First-principles data

Ta3CrAl2C2 (P3m1), neutral Al-on-Ta antisite (site 3 of 3), 32-atom cell; DFT-HSE06; average DOS within approximately ±0.4 eV of the Fermi level: 0.271 states/eV per atom
tetragonal Mn3Pt12Ga (P4/mmm), platinum-site iridium (site 3 of 5), x_Ir = 8.33%; DFT (LDA); average DOS within approximately ±0.4 eV of the Fermi level: 0.785 states/eV per atom; DOS spin polarization near E_F: 33.88 %; M_tot per cell: 11.72 μ_B; maximum site-projected spin moment: 3.682 μ_B